Calculated properties

1. Ti2TaMoPt4Al8 in Fmm2: vdW-DF3-opt1 (remark: doubtful: it includes the strain energy of another functional's geometry) ΔE_mix vs. Pmm2 TiMoPt2Al4 and Pmm2 TiTaPt2Al4 0.126 meV/atom